{"compound": "Be3SiAs2Te2", "space_group": "#51", "method": "r2SCAN+rVV10", "shear modulus μ [GPa]": 51, "Young's modulus E [GPa]": 124}
{"compound": "scandium nickel borocarbide (ScNi2B2C)", "space_group": "#139", "method": "r2SCAN meta-GGA", "D_calc [g/cc]": 5.43, "decomposition energy (negative if stable) [meV atom⁻¹]": -4, "atomisation energy per atom [eV/atom]": 6.09, "total density of states (TDOS) at EF [per eV per atom]": 0.54}
{"compound": "hambergite (Be2(BO3)(OH))", "method": "r2SCAN meta-GGA", "magnetic moment per atom [μB per atom]": 0.0}
{"compound": "KZn4ScO6", "space_group": "#166", "system": "temperature: 300", "method": "r2SCAN meta-GGA", "lattice thermal conductivity along the c axis at room temperature (BTE, r2SCAN) [W/(m K)]": 7.94}
{"compound": "Bi6ThO12", "space_group": "P1", "method": "r2SCANh", "calculated bandgap [eV]": 2.6}
{"compound": "CaGaC3", "space_group": "P63/mmc", "method": "r2SCAN meta-GGA", "cell volume per atom [Å^3/atom]": 14}
{"compound": "Hf4GeSe9", "space_group": "#166", "method": "r2SCAN+rVV10, without spin-orbit coupling, over all directions", "effective mass of electrons [mₑ]": 0.32}
{"compound": "HfTa3N4", "space_group": "P-6m2", "system": "start: r²SCAN", "method": "G0W0 from r2SCAN", "excited-electron lifetime at 2 eV from one-shot GW [fs]": 11.2, "inelastic mean free path of electrons at 2 eV from one-shot GW [nm]": 5.0, "G0W0 hole lifetime at 2 eV [fs]": 1.7, "inelastic mean free path (IMFP) of 2 eV holes from G₀W₀ [nm]": 0.8, "inelastic mean free path of electrons at 5 eV from one-shot GW [nm]": 1.0}
{"compound": "CdSnAsP", "space_group": "#24", "system": "(001) face", "method": "r2SCAN+rVV10", "surface energy σ [J/m2]": 0.8}
{"compound": "MgFeH3", "space_group": "#221", "method": "r2SCAN meta-GGA", "D_calc [g/cc]": 3.89, "decomposition energy (negative if stable) [meV atom⁻¹]": 169, "atomisation energy per atom [eV/atom]": 2.80, "total density of states (TDOS) at EF [per eV per atom]": 0.08}
{"compound": "GaAl3Te6", "space_group": "#1", "method": "an independent-particle absorption spectrum (r2SCAN+rVV10, shifted to HSE06's gap)", "calculated energy of the absorption threshold above the fundamental gap [eV]": 0.32, "Δn(589 nm)": 0.181, "refractive index at 589 nm": 3.07}
{"compound": "FePd3", "space_group": "#59", "method": "r2SCAN meta-GGA", "shear modulus μ [GPa]": 49, "Young's modulus E [GPa]": 135}